Calculated properties

Within DFT-PBEsol, Sn migration by the vacancy mechanism in Pt (Fm-3m) (path: the lowest for long-range travel, on Pt's site, paired with a vacancy of Pt) is found to have a diffusion barrier of 1.45 eV.